DFT results

| Formula | Space group | Case | Functional | Remark | Result |
|---|---|---|---|---|---|
| unsupported (100) thin film of β-phase (C2/m) Ga2O3 with a thickness of 2 cation layers | - | orientation given in the axes of a 12.2 × 3.0 × 5.8 Å cell, both faces clean | r²SCAN+rVV10 | not checked against measurements | cation interlayer distance d_1,2, counted from the surface and averaged over the two sides of the slab 2.961 Å |
| Ga dangling bond with two As and one O back-bond near the Al2O3/cation-terminated In0.5Ga0.5As(001) interface | - | 0.5 Å into the In0.5Ga0.5As from interface 1, the upper cation-terminated (001) face of In0.5Ga0.5As against Al2O3, total charge 0, reaction: Ga-H → bare Ga + H in a nearby bond | HSE06 | one path at one site in one model; the bonds that change differ from those named; not checked against measurements | forward reaction barrier 1.77 eV |
| single gas-phase pair of neutral C and Rb atoms | - | lowest state found, head-on (180° c.m. scattering), c.m. energies | scalar-relativistic MP2 | not checked against measurements | r_min(E = 1 eV) 1.844 Å; r_min(E = 3 eV) 1.633 Å; r_min(E = 10 eV) 1.334 Å; r_min(E = 30 eV) 1.086 Å; r_min(E = 100 eV) 0.833 Å; r_min(E = 300 eV) 0.599 Å |
| cleavage of hydrogen from surface-bound CH3NC, with CH2NC and H both staying adsorbed, on Mo5Si3(110) terminated by silicon | - | - | optB88-vdW//rev-vdW-DF2 | not checked against measurements | ΔE_rxn (species adsorbed separately) 0.05 eV |
| gas-phase reaction CH3C(CH2)NCH2 → CH3CCH2 + CH2N | - | - | optB88-vdW//PBE0-D3(BJ) | not checked against measurements | 298 K enthalpy of reaction 342.7 kJ/mol |
| gaseous GeHMe | - | name: hydrido(methyl)germanium | PBE0-D3(BJ)//ωB97X-D3(BJ) | not checked against measurements | vertical ionisation energy (VIE) 8.69 eV; adiabatic ionization energy 8.27 eV; EA (vertical) 0.75 eV; electron affinity (adiabatic) 0.83 eV; vertical detachment energy of the anion 0.85 eV |
| wurtzite CuI, 180° domain wall, (11-20) wall plane | - | inversion domain boundary running along the armchair direction | HSE06 on r²SCAN+rVV10 geometries | not checked against measurements; a lower form on the path isn't counted | E_DW 88.7 mJ/m²; ΔE‡ for a one-step displacement of the whole domain wall, per wall area 44.5 mJ/m² |
| CH3NCH2 surface species on an Al3Ta(110) slab with aluminum termination | - | - | RPBE//rev-vdW-DF2 | the same calculation in rev-vdW-DF2 missed its lab check on binding energies | harmonic Gibbs free energy of adsorption at 10 Pa and 200 °C 0.70 eV; harmonic Gibbs free energy of adsorption at 10 Pa and 300 °C 0.98 eV; harmonic Gibbs free energy of adsorption at 10 Pa and 400 °C 1.25 eV |
| gaseous TaCl2 | - | name: tantalum dichloride | ωB97M-V//ωB97X-D3(BJ) | a ground state's spin is unsure | change in cation energy upon geometry optimization from the neutral structure -0.45 eV; anion relaxation energy (E_relaxed − E_neutral geometry) -0.02 eV |
| 6R-CaGe2 | R-3m | r2SCAN structure | r²SCAN | - | Fermi velocity averaged over the Fermi surface 4.62 ×10⁵ m/s |
| Cu lattice-matched in-plane to an Mo(110) substrate | - | - | rev-vdW-DF2 | the same calculation in r2SCAN+rVV10 missed its lab check on wetting | formation energy per atom of monolayer 1 relative to the unstrained bulk metal (negative = wetting) -0.25 eV; ΔE_f (ML 2) per atom vs. unstrained bulk metal 0.10 eV; ΔE_f (ML 3) per atom vs. unstrained bulk metal 0.15 eV; γ(1 ML/substrate) − γ(bare substrate), with μ_metal = E_bulk -0.57 J m⁻²; cohesive energy per atom of the first monolayer on the substrate, including film–substrate bonding, vs. free atoms (positive = bound) 3.85 eV; burial energy per atom of the first monolayer, below the substrate's top layer 1.11 eV |
| glassy InGaZnO4 | - | O atom (bonded to 4 Zn; to 1 Ga and 2 Zn without the defect; 3.58 Å from the defect) at an O vacancy (charge 0; the missing O was bonded to 2 Ga and 1 Zn; nearest metals Ga at 2.3 Å, Zn at 2.7 Å, Ga at 3.1 Å, Ga at 3.2 Å and Zn at 3.5 Å) | HSE06 on r²SCAN geometries | such values missed their lab check; a learned potential made the glass; includes a lasting rearrangement of the glass | ¹⁷O NMR quadrupolar coupling parameter C_Q 4.14 MHz |
| phosphosilicate glass with one P to eight Si (modelled as Si32P4O74) | - | reaction Si-O + HBr → Si-Br + H-O of one molecule with one Si-O bond, at one 1.61 Å bond picked as typical, with the attacked Si bonded to 4 O, and the leaving O to 2 Si at an angle of 158° to the bond | r²SCAN on r²SCAN+rVV10 geometries | barely checked against measurements; the glass is a bond-switching model; probably about 0.2 eV too low, to judge by coupled cluster on molecules | saddle-point energy (isolated molecule + pristine glass taken as zero) 2.26 eV; activation energy E_a from the lowest-energy pre-reaction state at the bond 2.11 eV |
| pre-reaction complex for the gas-phase abstraction reaction TiF4 + SiCl3 → TiF3 + SiCl3F | - | doublet state | ωB97X-D3(BJ) | - | entropy minus the summed entropies of the isolated reactants, all at 1 bar and 298 K -131.6 J/(mol K); sum of Hirshfeld charges on the atoms of the first reactant -0.11 e; sum of atomic spin populations over the first reactant 0.01 |
| the gas-phase dissociative ionization e⁻ + dmae → (CH3)2NCH2CHO + H⁺ + 2 e⁻ | - | parent molecule: 2-dimethylaminoethoxyl radical | r²SCAN-D4//ωB97X-D3(BJ) | not checked against measurements | thermochemical threshold at 0 K 14.73 eV |
| vacancy left by removing one Si atom from the Si-terminated (112) surface of ThSi2-type LaSi2 | - | ideal surface with the energetically preferred termination | PBEsol | the same calculation in r2SCAN missed its lab check on pure metals' adatoms; this ideal face wouldn't be stable in equilibrium | migration energy E_m for motion across [-110] 1.09 eV; activation energy for diffusion perpendicular to [-110] (formation + migration), stoichiometric crystal at 300 °C 2.12 eV |
| gaseous C2HF5⁺ | - | doublet, cation of: pentafluoroethane | ωB97X-D3(BJ) | - | Hirshfeld charge per F atom 0.06 e; Hirshfeld charge of the CH group 0.40 e; Hirshfeld partial atomic charge on the carbon without a bonded hydrogen neighbour 0.34 e; Hirshfeld spin population per F atom 0.10; CH group Hirshfeld spin population 0.30; net Hirshfeld spin on the carbon centre with no bonded hydrogen neighbours 0.25 |
| SiCl2N(CH3)2(ads) → SiClN(CH3)2(ads) + Cl(ads) on Si-terminated tetragonal MoSi2(112) | - | - | rev-vdW-DF2 | - | d_TS(Si-Cl), breaking bond 2.43 Å; ν_imag of the transition state (magnitude, slab frozen) 59 1/cm; net charge on the adsorbate at the saddle point (Bader partitioning) -0.61 e; zero-point energy correction to the forward activation energy -0.03 eV |
| tetragonal (P42/nmc) HfO2 co-doped with 6.25 at.% Y and 6.25 at.% Nb (cation basis) | - | lattice-matched to the polar phase's (001) plane under -2% biaxial strain, own minimum-energy orientation, cation disorder from a single Hf28Y2Nb2O64 SQS | r²SCAN+rVV10 | the tetragonal cell is distorted, and is tetragonal only on average | mean Bader charge on Y atoms 2.26 e; mean Bader charge on Hf atoms 2.73 e; mean Bader charge on Nb atoms 2.85 e; mean Bader charge on O atoms -1.35 e |
| sapphire (aluminum oxide) | - | Cu in an interstitial position (Cu_i) | DD-RSH-CAM | a lower state may be missing; the carriers may be the host's own; this method missed its lab check on levels | ZPL (e⁻ capture at q = +2) 5.11 eV; Franck–Condon relaxation energy on electron trapping by the +2 charge state 1.58 eV; average phonon energy for electron capture in charge state +2 90 meV; lower bound on the electron–phonon coupling strength (Huang–Rhys S) for electron capture at defect charge +2 17.5; classical barrier for electron capture by multiphonon emission at a center of charge +2 1.99 eV; PL peak position for radiative electron capture by the +2 charge state 3.54 eV |
| F/Si(100) at a coverage of 6.8 nm⁻² (substrate initially bare with p(2×2) buckled dimers) | - | recoil ejection of SiF from the surface, COM kick to SiF along the outward normal, E_recoil = 8.498 eV, 3 Si-Si bonds to slab, group's Si at depth 1.51 Å from topmost atom, A_cell = 1.18 nm², T = 0 K, one run | r²SCAN molecular dynamics | - | upward displacement of the SiF after 102.99 fs 3.55 Å; upward displacement of the SiF after 125.84 fs 4.01 Å |
| amorphous mixed oxide of indium, gallium and zinc in the atomic proportions 2:1:2 | - | O atom (bonded to 1 In and 2 Ga; to 2 In and 2 Ga without the defect; 2.99 Å from the defect) at an O vacancy holding two H (charge +2; as one H on metal and a hydroxyl; the missing O was bonded to 1 In, 1 Ga and 2 Zn; nearest metals Zn at 1.8 Å, Zn at 2.0 Å, Ga at 2.2 Å, In at 2.9 Å and Zn at 3.3 Å) | LAK on r²SCAN geometries | such values missed their lab check; a learned potential made the glass | ¹⁷O NMR quadrupolar coupling parameter C_Q 4.63 MHz |
| single Cd atom on unsupported monolayer hexagonal BN with a six-atom ring hole passivated by 6 H, one per rim atom | - | adatom at its binding site | r²SCAN+rVV10 | - | Bader charge of Cd 0.05 e; atomic moment of cadmium by Hirshfeld analysis 0.00 Bohr magnetons; net spin moment 0 Bohr magnetons; shortest Cd-H distance 3.25 Å; shortest Cd-B distance 3.90 Å |
| a-In-Ga-O (cation ratio In:Ga = 3:1) | - | Ga atom (bonded to 5 O at 1.86 to 2.04 Å), sample 1, generated by quenching, no defect introduced | HSE06 on r²SCAN geometries | such values missed their lab check; a learned potential made the glass | ⁷¹Ga QCC (C_Q) 10.6 MHz |